Relaxed structures from a DFT study of these cases:
- Rh in place of one Si atom in the top plane of the Si-terminated MnP-type RhSi(011) surface; axes b < a < c
- Rh in place of one Si atom 1.4 Å below the Si-terminated MnP-type RhSi(011) surface; axes b < a < c
- Rh in place of one Si atom 2.6 Å below the Si-terminated MnP-type RhSi(011) surface; axes b < a < c
- Rh in place of one Si atom 4.2 Å below the Si-terminated MnP-type RhSi(011) surface; axes b < a < c

They can include metastable forms, forms that only their symmetry keeps from distorting, and reference structures, such as a clean host or a free molecule. Many lattices were held, and may come from another functional. Learned potentials proposed many of the starting structures, and made any amorphous part.

A slab (33 Rh and 31 Si atoms), relaxed in rev-vdW-DF2 with the first 20 atoms held:
64
Lattice="9.0261 0 0 -2.1576 8.7645 0 0 0 23.6" pbc="T T F"
Si 0.008 1.305 5.5
Si 6.682 4.062 5.5
Si 3.442 5.688 5.5
Si 1.09 8.444 5.5
Rh -0.078 3.615 6.226
Rh 4.418 3.594 6.226
Rh -1.174 7.976 6.226
Rh 3.356 7.998 6.226
Rh 2.271 1.739 6.491
Rh 6.801 1.761 6.491
Rh 1.209 6.143 6.491
Rh 5.705 6.121 6.491
Si 4.537 1.292 7.217
Si 2.185 4.05 7.217
Si -1.054 5.675 7.217
Si 5.619 8.432 7.217
Si 1.077 0.468 8.293
Si 7.751 3.225 8.293
Si 4.511 4.85 8.293
Si 2.159 7.607 8.293
Rh -0.1 7.119 9.044
Rh 4.464 7.151 9.042
Rh 5.501 2.736 9.054
Rh 1.019 2.768 9.061
Rh 3.345 0.876 9.269
Rh 7.9 0.925 9.284
Rh 2.307 5.307 9.273
Rh 6.787 5.259 9.303
Si 5.641 0.447 9.977
Si 3.261 3.188 9.997
Si 0.044 4.824 9.995
Si 6.699 7.582 10.025
Si -0.203 2.378 11.113
Si 5.586 4.027 11.101
Si 3.241 6.77 11.086
Si -0.018 8.396 11.102
Rh 2.057 1.945 11.84
Rh 6.547 1.919 11.817
Rh 0.96 6.295 11.776
Rh 5.491 6.337 11.848
Rh 4.411 0.046 11.971
Rh 7.839 4.435 12.03
Rh 3.353 4.487 12.024
Rh 8.96 0.094 12.063
Si 4.318 2.35 12.735
Si 1.117 4.013 12.786
Si -1.249 6.746 12.792
Si 4.509 8.403 12.803
Si 1.245 7.446 13.91
Si 6.685 3.157 13.956
Si 4.346 5.805 13.965
Si 0.969 1.526 14.07
Rh 3.329 0.991 14.451
Rh 7.663 0.99 14.574
Rh 2.074 5.268 14.602
Rh 6.694 5.483 14.566
Rh -0.144 3.611 14.693
Rh 4.423 3.519 14.75
Rh 3.428 7.902 14.849
Rh -1.024 7.958 14.801
Si 5.706 7.488 15.307
Si 5.443 1.467 15.428
Si -0.093 5.861 15.446
Rh 2.045 2.83 15.765

A slab (33 Rh and 31 Si atoms), relaxed in rev-vdW-DF2 with the first 20 atoms held:
64
Lattice="9.0261 0 0 -2.1576 8.7645 0 0 0 23.6" pbc="T T F"
Si 0.008 1.305 5.5
Si 6.682 4.062 5.5
Si 3.442 5.688 5.5
Si 1.09 8.444 5.5
Rh -0.078 3.615 6.226
Rh 4.418 3.594 6.226
Rh -1.174 7.976 6.226
Rh 3.356 7.998 6.226
Rh 2.271 1.739 6.491
Rh 6.801 1.761 6.491
Rh 1.209 6.143 6.491
Rh 5.705 6.121 6.491
Si 4.537 1.292 7.217
Si 2.185 4.05 7.217
Si -1.054 5.675 7.217
Si 5.619 8.432 7.217
Si 1.077 0.468 8.293
Si 7.751 3.225 8.293
Si 4.511 4.85 8.293
Si 2.159 7.607 8.293
Rh 1.003 2.787 9.025
Rh -0.094 7.11 9.044
Rh 5.506 2.728 9.062
Rh 4.44 7.151 9.066
Rh 3.348 0.875 9.237
Rh 7.883 0.92 9.269
Rh 6.784 5.246 9.287
Rh 2.301 5.313 9.277
Si 5.605 0.439 10.042
Si 3.303 3.214 9.965
Si 0.045 4.839 10.023
Si 6.695 7.548 9.968
Si -0.224 2.38 11.097
Si 5.612 3.979 11.138
Si 3.253 6.737 11.138
Si 0.035 8.359 11.104
Rh 2.091 1.97 11.595
Rh 5.529 6.307 11.837
Rh 8.959 0.088 11.914
Rh 6.561 1.881 11.852
Rh 0.983 6.281 11.87
Rh 3.395 4.431 12.047
Rh 4.41 0.032 12.125
Rh 7.885 4.416 12.067
Si 1.147 3.942 12.835
Si 4.582 8.353 12.832
Si 4.269 2.29 12.91
Si -1.237 6.797 12.868
Rh 1.265 1.416 13.911
Si 6.849 3.056 13.961
Si 4.488 5.695 13.989
Si 1.36 7.402 14.029
Rh 7.842 0.868 14.623
Rh 2.225 5.215 14.646
Rh 6.832 5.371 14.618
Rh 0.006 3.475 14.836
Rh 3.555 0.871 14.894
Rh 4.66 3.451 14.921
Rh 3.597 7.791 14.884
Rh -0.869 7.811 15.008
Si 2.352 2.93 15.306
Si 0.043 5.712 15.442
Si 5.837 7.358 15.359
Si 5.717 1.362 15.482

A slab (33 Rh and 31 Si atoms), relaxed in rev-vdW-DF2 with the first 20 atoms held:
64
Lattice="9.0261 0 0 -2.1576 8.7645 0 0 0 23.6" pbc="T T F"
Si 0.008 1.305 5.5
Si 6.682 4.062 5.5
Si 3.442 5.688 5.5
Si 1.09 8.444 5.5
Rh -0.078 3.615 6.226
Rh 4.418 3.594 6.226
Rh -1.174 7.976 6.226
Rh 3.356 7.998 6.226
Rh 2.271 1.739 6.491
Rh 6.801 1.761 6.491
Rh 1.209 6.143 6.491
Rh 5.705 6.121 6.491
Si 4.537 1.292 7.217
Si 2.185 4.05 7.217
Si -1.054 5.675 7.217
Si 5.619 8.432 7.217
Si 1.077 0.468 8.293
Si 7.751 3.225 8.293
Si 4.511 4.85 8.293
Si 2.159 7.607 8.293
Rh 1 2.78 9.037
Rh 5.508 2.737 9.062
Rh -0.091 7.102 9.054
Rh 4.454 7.145 9.071
Rh 3.356 0.874 9.241
Rh 7.886 0.926 9.281
Rh 6.785 5.25 9.285
Rh 2.303 5.305 9.293
Si 5.629 0.466 10.038
Si 3.285 3.191 9.969
Si 0.025 4.813 10.028
Si 6.691 7.559 9.979
Si -0.197 2.333 11.105
Si 5.609 3.997 11.129
Si 3.233 6.797 11.11
Si 0.014 8.392 11.077
Rh 2.149 1.931 11.65
Rh 0.942 6.292 11.822
Rh 5.485 6.325 11.842
Rh 6.56 1.904 11.916
Rh 8.956 0.048 11.97
Rh 3.37 4.509 12.012
Rh 4.423 0.038 12.066
Rh 7.846 4.384 12.1
Si 1.184 4.049 12.738
Si -1.299 6.726 12.745
Si 4.287 2.367 12.77
Si 4.569 8.449 12.921
Rh 0.193 2.164 13.595
Si 0.993 7.604 13.899
Si 4.175 5.844 13.957
Si 6.847 3.203 14.181
Rh 3.007 1.148 14.424
Rh 1.84 5.386 14.534
Rh 6.526 5.547 14.485
Rh -1.297 8.127 14.626
Rh 4.308 3.588 14.757
Rh 3.2 7.887 14.79
Rh 7.379 0.935 14.966
Si 1.805 3.056 15.157
Si 5.151 1.46 15.335
Si -0.318 6.149 15.498
Si 5.503 7.436 15.475
Rh -0.362 3.898 15.619

A slab (33 Rh and 31 Si atoms), relaxed in rev-vdW-DF2 with the first 20 atoms held:
64
Lattice="9.0261 0 0 -2.1576 8.7645 0 0 0 23.6" pbc="T T F"
Si 0.008 1.305 5.5
Si 6.682 4.062 5.5
Si 3.442 5.688 5.5
Si 1.09 8.444 5.5
Rh -0.078 3.615 6.226
Rh 4.418 3.594 6.226
Rh -1.174 7.976 6.226
Rh 3.356 7.998 6.226
Rh 2.271 1.739 6.491
Rh 6.801 1.761 6.491
Rh 1.209 6.143 6.491
Rh 5.705 6.121 6.491
Si 4.537 1.292 7.217
Si 2.185 4.05 7.217
Si -1.054 5.675 7.217
Si 5.619 8.432 7.217
Si 1.077 0.468 8.293
Si 7.751 3.225 8.293
Si 4.511 4.85 8.293
Si 2.159 7.607 8.293
Rh 1.02 2.783 9.017
Rh 5.491 2.745 9.088
Rh -0.083 7.115 9.071
Rh 4.455 7.146 9.07
Rh 7.903 0.922 9.232
Rh 3.346 0.891 9.291
Rh 6.778 5.244 9.286
Rh 2.303 5.309 9.27
Si 5.632 0.44 9.958
Si 3.274 3.194 10.032
Si 0.039 4.835 9.984
Si 6.701 7.566 10.002
Si -0.171 2.374 11.052
Si 3.203 6.764 11.097
Si 0.005 8.427 11.106
Si 5.525 3.937 11.238
Rh 6.664 1.813 11.672
Rh 2.029 2.01 11.782
Rh 0.927 6.31 11.829
Rh 5.476 6.32 11.826
Rh 4.421 0.04 12.015
Rh 8.985 0.071 12.026
Rh 7.823 4.429 11.995
Rh 3.277 4.548 12.016
Si 4.55 8.382 12.739
Si 1.057 4.012 12.78
Si -1.288 6.745 12.768
Rh 4.51 2.449 13.017
Si 0.921 1.507 13.936
Si 6.611 3.226 13.869
Si 4.257 5.787 13.984
Si 1.105 7.638 13.96
Rh 7.615 1.041 14.457
Rh 1.975 5.418 14.515
Rh 6.613 5.51 14.522
Rh -0.147 3.595 14.74
Rh 3.335 7.998 14.72
Rh -1.163 8.006 14.786
Rh 3.114 1.129 14.88
Si 5.4 1.586 15.266
Rh 4.339 3.75 15.263
Si -0.204 5.908 15.334
Si 5.586 7.539 15.274
Si 2.1 3.18 15.444

A slab (33 Rh and 31 Si atoms), relaxed in rev-vdW-DF2 with the first 20 atoms held:
64
Lattice="9.0261 0 0 -2.1576 8.7645 0 0 0 23.6" pbc="T T F"
Si 0.008 1.305 5.5
Si 6.682 4.062 5.5
Si 3.442 5.688 5.5
Si 1.09 8.444 5.5
Rh -0.078 3.615 6.226
Rh 4.418 3.594 6.226
Rh -1.174 7.976 6.226
Rh 3.356 7.998 6.226
Rh 2.271 1.739 6.491
Rh 6.801 1.761 6.491
Rh 1.209 6.143 6.491
Rh 5.705 6.121 6.491
Si 4.537 1.292 7.217
Si 2.185 4.05 7.217
Si -1.054 5.675 7.217
Si 5.619 8.432 7.217
Si 1.077 0.468 8.293
Si 7.751 3.225 8.293
Si 4.511 4.85 8.293
Si 2.159 7.607 8.293
Rh 5.499 2.701 8.891
Rh 1.022 2.778 9.083
Rh -0.11 7.12 9.051
Rh 4.449 7.151 9.083
Rh 6.756 5.245 9.177
Rh 3.328 0.89 9.29
Rh 7.906 0.917 9.29
Rh 2.31 5.286 9.312
Si 5.634 0.499 10.002
Si -0.01 4.833 10.005
Si 6.673 7.53 10.025
Si 3.301 3.201 10.106
Si -0.236 2.396 11.09
Rh 5.34 3.926 11.149
Si 3.131 6.808 11.087
Si -0.071 8.46 11.089
Rh 0.839 6.353 11.758
Rh 6.631 1.8 11.862
Rh 1.992 2.003 11.861
Rh 5.373 6.42 11.89
Rh 4.342 0.074 11.993
Rh 8.916 0.098 12.035
Rh 7.823 4.409 12.06
Rh 3.093 4.658 12.184
Si 4.295 2.4 12.622
Si -1.333 6.758 12.768
Si 4.449 8.406 12.837
Si 0.969 4.083 12.912
Si 6.745 3.167 13.918
Si 1.123 7.493 13.939
Si 0.847 1.454 13.982
Si 4.247 5.872 14.017
Rh 3.209 1.092 14.458
Rh 6.623 5.48 14.527
Rh 7.62 0.969 14.613
Rh 4.45 3.588 14.631
Rh 2.019 5.349 14.78
Rh -1.147 7.96 14.793
Rh -0.095 3.532 14.911
Rh 3.319 7.94 14.858
Si 5.409 1.51 15.273
Si 2.217 3.055 15.359
Si -0.193 5.869 15.378
Si 5.619 7.489 15.37
